Calculated properties

La on Ta's site in amorphous TaC, mean over sites | PBEsol on r2SCAN geometries (remark: not checked against measurements; a learned potential made the glass; only 1 site gave a value; sites were chosen for an easy hop of the host's atom) | Em (hop into adjacent Ta vacancy) 0.62 eV | Ea(vacancy hop) − Ea(Ta self-hop), from barrier difference minus vacancy binding -2.68 eV